Simulation summary

Within HSE06-D3(BJ)//r2SCAN+rVV10 with a ωB97M-V cluster correction, the etch step (*O)3Si(OH) + HF(g) + NH3(g) → (*O)3SiF + H2O(g) + NH3(g) (HF replacing OH, with NH3 as the proton's relay) on amorphous SiO2 with 1.4 free OH per nm² (at the Si that starts bonded to O at 1.62, O at 1.63, O at 1.65 and O at 1.66 Å, whose 1.62 Å bond breaks, 1.45 nm² cell) (remark: not checked against measurements; one patch of a glass that a learned potential made; one site of one small amorphous model; the surface is metastable, as it has a lower form) is found to have a co-adsorption energy of both molecules before reaction (negative if bound) of -1.34 eV, a reaction energy (from the separated reactants to the separated products) of -0.38 eV, a reaction energy (from the separated reactants to the adsorbed products, before desorption) of -0.84 eV and a desorption energy of both gaseous products of 0.47 eV.